Compound  Symmetry  Functional  Volume-normalized absorption cross section of a small nanosphere in water (400–700 nm) [μm²/μm³]  Volume-normalized absorption cross section of a small nanosphere in water (700–1350 nm) [μm²/μm³]
ScZr2Cu  P4mm  r2SCAN  17  4.5
LaRu4P12  Im-3, no. 204  r2SCAN  4.4  1.7
Hg5Te4Se  R3m  r2SCAN+rVV10  13  2.7
Ca2Au2In  P4/mbm  r2SCAN  29  5.9
HfZrMoPt  F-43m, no. 216  r2SCAN  11  3.7
ScHf3N  Pmn2_1, no. 31  r2SCAN  17  5.7
GdScSi  I4/mmm, no. 139  r2SCAN  16  4.6
Pt2Au  P-3m1, no. 164  r2SCAN  16  2.8
VW3Mo4  Pmmm  r2SCAN  10  4.2
Sr3Mg2Sn4  C2/m, no. 12  r2SCAN  11  3.1
YPdAg2  Cmcm, no. 63  r2SCAN  24  5.0
CoPd3  I4/mmm, no. 139  r2SCAN  14  3.4
Li4Mg2HgTl  P-4m2  r2SCAN  21  3.3
TiNbSe4  P2/m, no. 10  r2SCAN+rVV10  17  7.2
D022 NbGa3  -  r2SCAN  5.2  1.5
Mg3Zn2Ga  P4/mmm, no. 123  r2SCAN  9.3  0.78
Mg4NiGa3  Pmm2, no. 25  r2SCAN  11  3.3
LaMg3Pt  P21/m  r2SCAN  22  4.4
Ca3Ge5  P-62m, no. 189  r2SCAN  11  7.7
TaCoB4  P6/mmm  r2SCAN  13  4.4
TiTaAlC  P6_3mc, no. 186  r2SCAN  12  5.5
CaNi2AsP  I4mm, no. 107  r2SCAN  23  8.5
YScCS  R3m, no. 160  r2SCAN  12  3.5
Hf4FeCo3  I4/mmm  r2SCAN  10  7.6
Y6IrCu2  Immm  r2SCAN  19  5.3
Ca3Cu4Al2  C2/m, no. 12  r2SCAN  34  5.3
Y6ScS8  Fm-3m, no. 225  r2SCAN  36  16
Mg6AgGa5  Cmmm, no. 65  r2SCAN  9.4  1.5
ScZr2Ga9  P4/mmm  r2SCAN  12  4.5
3C-BaRuO3  -  r2SCAN  9.1  28
DyNi2Si2  I4/mmm, no. 139  r2SCAN  22  7.1
BaNiRuAs2  I-4m2, no. 119  r2SCAN  19  8.8